Simulation summary

According to r2SCAN+rVV10//rev-vdW-DF2, the reaction CHC* + O* → C2* + OH* on Rh(211) (remark: not checked against measurements; the slab's lower magnetic state isn't used) has a reaction energy E_rxn, non-interacting separate adsorbates of 0.19 eV.
At the optB88-vdW//rev-vdW-DF2 level, the reaction cyclo[C(CH2CH3)CH2CH2CHCH]* → EtCpH* + H* on Mo(110) (EtCpH: 1-ethylcyclopentadiene) (remark: not checked against measurements) shows a reaction energy E_rxn, non-interacting separate adsorbates of -0.55 eV.
At the optB88-vdW//r2SCAN+rVV10 level, the reaction GeCl4 → GeCl3* + Cl* on pristine Si0.5Ge0.5(100) with tilted dimers in a p(2×2) arrangement (lateral cell area: 1.22 nm²) (remark: not checked against measurements; one random arrangement of the alloy) shows a ΔE_rxn (separated reactants → adsorbed products, surface annealed) of -3.07 eV.
At the r2SCAN+rVV10//rev-vdW-DF2 level, the reaction Ru(C6H6)(chd)* → Ru(cyclo[CCHCHCHCHCH])(chd)* + H* on Ru(0001) precovered with 1.3 C6H6 per nm² (1.59 nm² cell, chd: 1,3-cyclohexadiene) (remark: this method puts whole depositions too far uphill) shows a reaction energy E_rxn, non-interacting separate adsorbates of -2.59 eV.
According to optB88-vdW//rev-vdW-DF2, CH3CHO* → CH3CO* + H* on Ir(211) (remark: not checked against measurements) has a reaction energy E_rxn, non-interacting separate adsorbates of -0.77 eV.
At the optB88-vdW//rev-vdW-DF2 level, the reaction CH2NCH* → CHNCH* + H* on Al/Co-terminated CoAl(110) (remark: not checked against measurements) shows a reaction energy E_rxn, non-interacting separate adsorbates of 0.09 eV.
At the rev-vdW-DF2 level, the reaction TiCpCl3* → TiCpCl2* + Cl* on Al-terminated γ-TiAl(110) (remark: this method puts whole depositions too far uphill) shows a reaction energy E_rxn, non-interacting separate adsorbates of -0.86 eV.
At the r2SCAN+rVV10//rev-vdW-DF2 level, the reaction W(CH3C(CH2)(CH3)N)* → W* + CH3C(CH2)(CH3)N* on Si-terminated tetragonal WSi2(112) (remark: this method puts whole depositions too far uphill) shows a reaction energy E_rxn, non-interacting separate adsorbates of 0.48 eV.
At the rev-vdW-DF2 level, *Si2H6 + *Cl → *SiH3SiH2 + *HCl on W(110) (remark: not checked against measurements; an adsorbate has partly split) shows a reaction energy E_rxn, non-interacting separate adsorbates of 2.08 eV.
According to r2SCAN+rVV10//rev-vdW-DF2, Mo(NH2)(CO)3* decomposition to Mo(NH)(CO)3* + H* over Mo/N-terminated β-Mo2N(001) (remark: this method puts whole depositions too far uphill) has a reaction energy E_rxn, non-interacting separate adsorbates of -0.14 eV.
According to ωB97M-V//r2SCAN+rVV10, the reaction [C5H9O2]* + Hf(NMe2)4 → NMe2* + [C5H9O2]Hf(NMe2)3 (Hf(NMe2)4 = tetrakis(dimethylamido)hafnium) at a full inhibitor layer of pivalic acid (bound by tBuCOOH + OH* → C5H9O2* + H2O; 2.8 per nm²), less one molecule per cell, on amorphous SiO2 with 4.1 OH per nm² (1.45 nm² cell) (remark: not checked against measurements; one patch of a glass that a learned potential made; the slab has a lower form) has a ΔE_rxn (separated reactants → adsorbed products) of -1.72 eV.
At the optB88-vdW//rev-vdW-DF2 level, CO2* → CO* + O* on the Mo/Si-terminated (110) surface of tetragonal MoSi2 (remark: not checked against measurements) shows a reaction energy E_rxn, non-interacting separate adsorbates of -1.39 eV.
According to ωB97M-V//r2SCAN+rVV10, the etch step F2(g) → 2 F (together on 1 S) (F2 breaking its F-F bond) on monolayer MoS2 (lateral cell area of 1.40 nm²) (remark: not checked against measurements) has a reaction energy ΔEr from the isolated reactants to the product of -1.62 eV.
According to HSE06-D3(BJ)//r2SCAN+rVV10, the reaction O-H* + MoO2(acac)2 → O-MoO(OH)(acac)2* (MoO2(acac)2 = bis(acetylacetonato)dioxomolybdenum) on (0001) surface of β-Si3N4 with 6.0 OH and 6.0 NH groups per square nanometre (lateral cell area: 1.50 nm²) (remark: not checked against measurements; the slab has a lower form) has a ΔE_rxn (separated reactants → adsorbed products) of -0.57 eV.
At the RPBE//rev-vdW-DF2 level, the reaction SiH4* + Cl* → SiH3* + HCl* on Si-terminated MnP-type RhSi(011) (axes b < a < c) (remark: not checked against measurements) shows a reaction energy E_rxn, non-interacting separate adsorbates of 0.38 eV.
According to r2SCAN+rVV10//rev-vdW-DF2, the reaction SiH3I* → SiH2I* + H* on Si-terminated C49-TiSi2(021) (axes a < c < b) (remark: not checked against measurements) has a reaction energy E_rxn, non-interacting separate adsorbates of -1.31 eV.